First-principles data

HSE06 run on CaTiN2 [P3m1] (remark: doubtful: it includes the strain energy of another functional's geometry) finished: E_form = -1.20 eV per atom
r2SCAN run on AgCu₅ [P2/m] finished: E_form = 0.08 eV per atom
PBE0 run on BaAl2O4 [P6322], -1.2% biaxial strain in the (0001) plane finished: calculated lowest direct bandgap = 6.600 eV [experimental value: unstrained BaAl2O4 (P63): band gap 5.8 eV (approximate)]
EAM (force field) run on Ta [Fm-3m] (remark: doubtful: the cell is unstable against strain in DFT) finished: second-order elastic constant C11 = 71.27 GPa, second-order elastic constant C12 = 148.3 GPa, second-order elastic constant C44 = 69.46 GPa
PET-MAD-S 1.6+D3(BJ) (machine-learned potential) run on KTaN2 [Fd-3m] finished: volume per atom = 21.5 Å³/atom
r2SCAN+rVV10 run on MgCd₃SSe₃ [P3m1] finished: reciprocal of the direction-averaged inverse hole effective mass = 0.367 m₀
mBEEF run on Sn₄Pb₂STe₅ [P3m1], uniaxial strain ∥ [112̄0]: +1.5% finished: volume per atom = 32.2 Å³/atom
PBEsol run on Sn3Be2Se3Te2 [R3m], at 4 GPa finished: N(E) within ~0.2 eV of E_F = 0.249 states/eV per atom
BEEF-vdW run on L10 MnRh [P4/mmm], with the lattice vectors of VRh finished: calculated E_gap = 0.00 eV
SevenNet-l3i5 (machine-learned potential) run on Pd₂Pb [P6₃/mmc] finished: volume per atom = 18.6 Å³/atom
r2SCAN+D3(BJ) run on thiourea phase V (CH₄N₂S), +2.4% strain along the [001] axis, no transverse cell relaxation finished: electron band mass = 1.42 m₀
HSE06 run on LaIrSbO₆ [P3̄1c] finished: total magnetic moment per atom = 0.11 μB/atom